Computed values

Calculations on an O atom (bonded to 2 In and 1 Ga; 2.98 Å from the defect) at interstitial H (charge -1; as H on metal; nearest metals Zn at 1.8 Å, In at 1.9 Å, In at 2.8 Å, Ga at 2.8 Å and In at 3.1 Å) in a-InGaZnO₄ at a low density of 5.24 g/cm³ with HSE06 on r²SCAN geometries (remark: such values missed their lab check; a learned potential made the glass; usually not the lowest form at this charge) yield a ¹⁷O quadrupolar coupling constant C_Q of 4.87 MHz.